Simulation summary

gas-phase dissociation BMeCl⁻ → BCl + CH3⁻
functional: ωB97M-V//ωB97X-D3(BJ)
remark: not checked against measurements
dissociation energy at 0 K: 3.33 eV

the gas-phase dissociation MoHCl⁺ (rearranged) → MoH⁺ + Cl
functional: ωB97M-V//ωB97X-D3(BJ)
remark: not checked against measurements
dissociation energy at 0 K: 3.39 eV

the gas-phase dissociation Si(GeH3)(OMe)3⁻ → Si(OMe)3 + GeH3⁻
functional: ωB97M-V//ωB97X-D3(BJ)
remark: not checked against measurements; the ion is at best metastable
dissociation energy at 0 K: 1.12 eV

gas-phase dissociation MoOCl(OMe)⁻ → MoOCl⁻ + OCH3
functional: ωB97M-V//ωB97X-D3(BJ)
remark: not checked against measurements; a ground state's spin is unsure
dissociation energy at 0 K: 4.12 eV

gas-phase dissociation Mg(tBu)Cl⁺ → MgCl + tBu⁺
functional: ωB97M-V//ωB97X-D3(BJ)
remark: not checked against measurements
dissociation energy at 0 K: 1.03 eV

the gas-phase dissociation As(OMe)⁺ → As⁺ + OCH3
functional: ωB97M-V//ωB97X-D3(BJ)
remark: not checked against measurements; an atom's spin-orbit lowering may be too small
dissociation energy at 0 K: 4.36 eV

gas-phase dissociation ZnCl(Me-amd)⁻ → ZnCl⁻ + Me-amd, Me-amd: N,N'-dimethylacetamidinato
functional: ωB97M-V//ωB97X-D3(BJ)
remark: not checked against measurements
dissociation energy at 0 K: 1.63 eV

gas-phase dissociation ZrCp(OH)⁻ → Zr(OH)⁻ + Cp
functional: ωB97M-V//ωB97X-D3(BJ)
remark: not checked against measurements; a ground state's spin is unsure
dissociation energy at 0 K: 4.24 eV

O atom loss from gas-phase MoO(OH)2⁻ to give Mo(OH)2⁻
functional: ωB97M-V//ωB97X-D3(BJ)
remark: not checked against measurements
dissociation energy at 0 K: 7.07 eV

gas-phase formation of OH⁺ from Se(OH)⁺ by elimination of atomic Se
functional: ωB97M-V//ωB97X-D3(BJ)
remark: not checked against measurements
dissociation energy at 0 K: 6.66 eV

Cl atom loss from gas-phase TaCl3I⁻ to give TaCl2I⁻
functional: ωB97M-V//ωB97X-D3(BJ)
remark: not checked against measurements
dissociation energy at 0 K: 4.93 eV

gas-phase dissociation RuCpCl(CO)⁺ → RuCl(CO)⁺ + Cp
functional: ωB97M-V//ωB97X-D3(BJ)
remark: not checked against measurements
dissociation energy at 0 K: 4.62 eV